DFT results

Within PBE0-D3(BJ) on r²SCAN+rVV10 geometries, the reaction Si-N + H2S → Si-SH + H-N of one molecule with one Si-N bond in hydrogenated amorphous silicon carbonitride (SiCN:H) with 39% H (modelled as Si36N22C28H54) (at one 1.75 Å bond picked as typical, with the attacked Si bonded to 1 N and 3 C, and the leaving N to 3 Si at angles of 119° and 143° to the bond) (remark: the same calculation in r2SCAN+rVV10 missed its lab check on reaction energies; the glass is a bond-switching model) is found to have an energy of the product minus that of the free molecule plus the empty glass of 0.12 eV.
A Ga atom (neighbours O at 1.87, 1.92, 1.95, 1.95 and 1.97 Å; nearest metal Ga at 2.87 Å; 4.58 Å from the defect) at an O vacancy (charge +1; the missing O was bonded to 3 Ga; nearest metals Ga at 1.6 Å, Ga at 1.9 Å, Ga at 2.7 Å, Zn at 3.2 Å and Zn at 3.2 Å) in amorphous gallium-zinc oxide (1:1 Ga:Zn) was studied in LAK on r²SCAN geometries (remark: not checked against measurements; a learned potential made the glass; the isotropic part lacks core polarization; this form is never the stable one in HSE06), where its isotropic hyperfine coupling a_iso of gallium-69 equals 26.8 MHz, its smallest-magnitude principal value of the ⁶⁹Ga hyperfine tensor equals 24.7 MHz, its intermediate-magnitude ⁶⁹Ga A-tensor principal component equals 25.1 MHz and its ⁶⁹Ga hyperfine tensor eigenvalue of greatest magnitude equals 30.6 MHz.
Within PBEsol, a single Cu adatom on 2 ML pseudomorphic Rh/Cu(111) (remark: not checked against measurements; the adatom is partly embedded, or the surface buckles under it; probably depends on the cell's size; the added element's arrangement is assumed) is found to have a lowest-barrier direction's hop activation energy of 0.501 eV.
Within B2GP-PLYP-D3(BJ)//ωB97X-D3(BJ), the gas-phase dissociation Ph → C6H4 (SMILES c1ccccc#1) + H (parent molecule: phenyl radical) (remark: not checked against measurements) is found to have a 0 K bond dissociation energy of 3.50 eV.
the second transition state in the aqueous cleavage of the Ge-Ge bond of GeH(GeH3)(OH)-GeH3 (a cluster model of germanium) by water (3 further explicit waters, in pure water, direct path with no adduct; at this point: H transfer) was studied in ωB97M-V/SMD//B3LYP-D4, where its IAO charge on the central Ge atom equals 1.01 e and its q_IAO(leaving Ge) equals -0.20 e.
Within PBEsol, the band of the bend of SiH bonded to three C (mixed with the motion of the slab's own bonds; skeletal bend at C bonded to four Si; the 3rd highest in wavenumber of 3 such; one mode per cell) at the reacting site after the step SiH4(g) → SiH3* + H* (at two bonded surface atoms (bare Si and bare C)) on otherwise H-covered 4H-SiC(11-20) (1.1 nm² cell) (remark: not checked against measurements; the product may have lower forms; less sure, as it couples to atoms that were held) is found to have an IR intensity per cell from the dynamic dipole normal to the surface of 0.7 km/mol.
Cl-atom loss on electron ionization of gaseous SiClBr2 (products: SiBr2⁺ + Cl + 2 e⁻) was studied in B2GP-PLYP-D3(BJ)//ωB97X-D3(BJ) (remark: not checked against measurements), where its thermochemical onset at 0 K equals 12.00 eV.
interstitial H in amorphous In-Ga-Zn oxide (In:Ga:Zn = 1:3:6) (charge 0, with H bonded to Zn at 1.66 Å, Zn at 1.73 Å, and 2.52 Å from the nearest O) was studied in r²SCAN (remark: a learned potential made the glass), where its Bader charge of H equals -0.30 e.
the reaction Ir(CH2CHCHCH2)(Cp)* → Ir(cyclo[CCHCHCHCH])(CH2CHCHCH2)* + H* on Ir(211) was studied in RPBE//rev-vdW-DF2 (remark: this method puts whole depositions too far uphill), where its energy change of the surface reaction, each species adsorbed on its own equals -2.00 eV.
an isolated system of one neutral selenium atom and one neutral antimony atom (energetically lowest electronic state obtained) was studied in scalar-relativistic r²SCAN, where its energy separation of the two lowest-lying electronic configurations found at an internuclear distance of 0.3 Å equals 0.27 eV, its energy separation of the two lowest-lying electronic configurations found at an internuclear distance of 0.35 Å equals 0.24 eV, its energy separation of the two lowest-lying electronic configurations found at an internuclear distance of 0.4 Å equals 0.02 eV, its energy separation of the two lowest-lying electronic configurations found at an internuclear distance of 0.45 Å equals 0.09 eV, its energy separation of the two lowest-lying electronic configurations found at an internuclear distance of 0.6 Å equals 0.03 eV and its energy separation of the two lowest-lying electronic configurations found at an internuclear distance of 0.7 Å equals 0.11 eV.
Within transition-state theory on HSE06-D3(BJ)//r²SCAN+rVV10, the reaction O-H* + RuCp2 → O-Ru(C5H5)* + CpH (RuCp2 = bis(cyclopentadienyl)ruthenium) at a full inhibitor layer of (dimethylamino)trimethylsilane (bound by SiMe3(NMe2) + H* → SiC3H9* + C2H7N; 0.7 per nm²) on methylated amorphous SiO2 (a model of SiOCH), with 2.8 Si-CH3 and 1.4 OH per nm² (1.45 nm² cell, gas at 10 Pa) (remark: not checked against measurements; one patch of a glass that a learned potential made; the slab may have a lower form; with estimated vibrations) is found to have an Arrhenius activation energy at 250 °C, relative to the adsorbed state of 2.63 eV, a log10 k_fwd (k_fwd in s⁻¹, adsorbed reactant) at 250 °C of -13.4, a log10(k_−1/s⁻¹) for the reverse step at 250 °C of 7.4, an E_A (Arrhenius) for volatile product desorption at 250 °C of 1.19 eV, a log10 of the rate coefficient for desorption of the gaseous product in s⁻¹ at 250 °C of 7.1 and a log10 of the reaction probability per impingement at T = 250 °C of -24.4.
Within r²SCAN-D4/SMD//B3LYP-D4, neutral Si–O bond hydrolysis in Si(OH)3–OSiH3 (SiO2 cluster model) in water (associative mechanism, in pure water, 6 extra water molecules treated explicitly) (remark: this method missed its lab check; in ωB97M-V/SMD it lies below a neighboring minimum, so is no barrier from that side) is found to have a Gibbs energy of activation for TS1 measured from the separated reactants (Si-O formation and H transfer, 25 °C) of 50.6 kJ/mol, a TS2 free energy referenced to the free reactants (H-transfer step, T = 25 °C) of 62.2 kJ/mol and a relative Gibbs energy of TS3 (Si-O scission, 25 °C, separated reactants = 0) of 67.3 kJ/mol.